[hybrid DFT (HSE06)] Nb2Ta4HfC7 (space group P-1), Vac_Nb^0 defect, 28-atom cell, from the pure elements (remark: doubtful: it includes the strain energy of another functional's geometry): ΔEf = 4.96 eV
[DFT (PBEsol)] lutetium vanadate (space group C2/c), Ga_V defect, 1 in 4: total spin moment ms of the cell = 2 μ_B, largest atomic spin magnetic moment = 0.300 μ_B
[DFT (r2SCAN)] Au4Pd4Cr(100) surface (space group I4/mmm), 8.4 Å film (remark: not the ground state): work function = 4.83 eV
[DFT (r2SCAN)] V3WRu2 (space group Cmmm), (010) surface, 6.4 Å film: density of states N(E) averaged over approximately EF ± 0.2 eV = 1.104 states/eV per atom
[hybrid DFT (HSE06)] Hg2SeTe (space group R3m), Li_Hg defect (site 1 of 8), 4.17% Li: computed ε(lowest unoccupied) − ε(highest occupied) = 0.000 eV
[DFT (PBEsol)] Cd2RuC6N6 (space group P-31m), P_N defect, 1 in 18 (remark: doubtful: the cell isn't fully relaxed): computed widest band gap in the vicinity of the Fermi level = 2.215 eV, computed ε(lowest unoccupied) − ε(highest occupied) = 2.215 eV
[DFT (r2SCAN)] Na2MnGeO4 (space group Pc), Cu substituting for Mn, 1 in 4: unit-cell parameter a = 5.323 Å, b-axis length = 5.641 Å, lattice parameter c = 8.975 Å, average nearest-neighbor distance at the 4-coordinate dopant site = 1.969 Å, lattice volume change on a per-atom basis = -1.536 %
[DFT (r2SCAN)] Nb3TiC2Sn2 (space group P3m1), Vac_C^0 defect (next to 6 Nb), 32-atom cell: density of states N(E) averaged over approximately EF ± 0.4 eV = 0.533 states/eV per atom
[r2SCAN+rVV10] cubic trihafnium tetranitride, Mg_Hf defect, 1 in 24: substitutional energy = 4.69 eV
[DFT (r2SCAN)] CuPtScMg (space group F-43m), Ga_Pt defect, 1 in 8 (remark: doubtful): substitutional energy = 1.16 eV
[PBEsol+DMFT] LuScPd2 (space group Immm): computed energy gap = 0.00 eV
[HISS+SOC] AgTeI(110) surface (space group C2/m), 11.7 Å film: work function = 5.97 eV
[DFT (r2SCAN)] Ni3Co3ZrGe6 (space group P31m), Vac_Co^0 defect, 39-atom cell: mean outward relaxation of the nearest neighbours around the defect = -0.048 Å, largest displacement of a host atom = 0.104 Å
[HISS+SOC] Au3Cu2, (001) film, about 13 Å thick ({111} on the underlying tetragonal axes), with Zn for the outermost Au: work function = 4.62 eV
[DFT (r2SCAN)] RhNaF6 (space group Fm-3m), O_F defect, 4.17% O (remark: doubtful: the average over energy may be far from the value at the Fermi level itself, and can even change the other way): density of states N(E) averaged over approximately EF ± 0.4 eV = 0.370 states/eV per atom
[DFT (r2SCAN)] In3Hf10Sb3 (space group P-62m), O_i^0 defect, 32-atom cell, from the pure elements (remark: doubtful): ΔEf = -5.15 eV
[MS-PBEl] Zr5Ta3C4 (space group Cm): volume per atom = 15.8 Å³ per atom
[DFT-LDA] AlGaIn2Se6 (space group C2/c): computed minimum direct band gap = 0.499 eV
[DFT (PBEsol)] Tl2BeGeTe4(001) surface (space group I-42m), 6.5 Å film: E_vac − E_VBM = 4.61 eV
[hybrid DFT (HSE06)] InZnPt2Sr (space group I-4m2), Cu_Zn defect, 1 in 5: density of states N(E) averaged over approximately EF ± 0.4 eV = 0.349 states/eV per atom
[hybrid DFT (HSE06)] AuKS3(001) surface (space group C2/c), 13.8 Å film: avg. NN distance rNN = 2.346 Å, film thickness t from the outermost nuclear positions = 13.51 Å, minimum distance between any two atoms = 2.074 Å
[DFT (PBEsol)] Bi2Mg (space group C2/m): computed energy gap = 0.00 eV
[BEEF-vdW] Al5Co2 (space group R-3m): density of states N(E) averaged over approximately EF ± 0.2 eV = 0.545 states/eV per atom, spin polarisation in the vicinity of the Fermi level = -20.95 %, largest atomic spin magnetic moment = 0.675 μ_B
[DFT (PBEsol)] MnSc2S4 (space group C2/m), As_S defect (4-fold site), 1 in 16: total spin moment ms of the cell = 0.957 μ_B, largest atomic spin magnetic moment = 4.001 μ_B